First-principles data

1. CH2 on Ru(0001) precovered with C10H14 (p-cymene) at 0.6 per nm², 1.59 nm² cell, cymene: p-cymene: r²SCAN+rVV10//rev-vdW-DF2 (remark: the same calculation in rev-vdW-DF2 missed its lab check on clean surfaces; the clean surface's cell may differ in width) change in adsorption energy from the clean surface (positive if weaker) 0.08 eV
2. NH-precovered Ir(111) (5.6 NH per nm²) with adsorbed Ir(CH2CHCH2)(CO)3, 1.61 nm² cell: rev-vdW-DF2 (remark: this method missed its lab check on clean surfaces; a bond is so stretched that an adsorbate may be little more than its pieces; a ligand is bound by another atom than usual; the layer rearranges into a higher form than its reference, and a lower one may exist; an adsorbed state may be short-lived; it may split as it lands; the layer has a lower arrangement that the search missed; the search may have missed a lower arrangement of the layer) change in adsorption energy from the clean surface (positive if weaker) 1.10 eV
3. TaF5 on the Al-terminated (110) surface of Al3Ta precovered with 17.2 H/nm², 1.4 nm² cell: r²SCAN+rVV10//rev-vdW-DF2 (remark: the same calculation in rev-vdW-DF2 missed its lab check on clean surfaces; the surface itself rearranges; the search may have missed a lower arrangement of the layer; may include a further rebuilding of the surface; it binds differently on the clean surface) change in adsorption energy from the clean surface (positive if weaker) 0.87 eV
4. NO adsorbed on Mo(110) precovered with 1.1 PhMe per nm², 1.75 nm² cell: rev-vdW-DF2 (remark: this method missed its lab check on clean surfaces; the clean surface's cell may differ in width) change in adsorption energy from the clean surface (positive if weaker) -0.04 eV
5. SiH4 adsorbed on Co/Si-terminated CoSi(100) precovered with 2.6 acac per nm², 1.56 nm² cell, acac: acetylacetonate: rev-vdW-DF2 (remark: this method missed its lab check on clean surfaces; it may split as it lands; the clean surface's cell may differ in width) change in adsorption energy from the clean surface (positive if weaker) 0.31 eV
6. adsorbed SiH3CH3 on a NiSi(111) surface terminated by nickel and silicon and already carrying 1.9 acetylacetonate ligands per square nanometer, 1.54 nm² cell, acac: acetylacetonate: optB88-vdW//rev-vdW-DF2 (remark: the same calculation in rev-vdW-DF2 missed its lab check on clean surfaces; the clean surface's cell may differ in width) change in adsorption energy from the clean surface (positive if weaker) -0.09 eV
7. SiH4 adsorbed on Si-terminated Mo3Si(110) precovered with 8.9 Si per nm², 1.35 nm² cell: RPBE//rev-vdW-DF2 (remark: the same calculation in rev-vdW-DF2 missed its lab check on clean surfaces; it binds differently on the clean surface) change in adsorption energy from the clean surface (positive if weaker) 0.96 eV
8. MoOCl4 at Si-terminated MoSi2(112) (tetragonal polymorph) precovered by 6.5 CH3 per nm², 1.24 nm² cell: rev-vdW-DF2 (remark: this method missed its lab check on clean surfaces; the surface itself rearranges; the layer rearranges into a higher form than its reference, and a lower one may exist; an adsorbed state may be short-lived; it may split as it lands; the layer has a lower arrangement that the search missed; may include a further rebuilding of the surface) change in adsorption energy from the clean surface (positive if weaker) 1.40 eV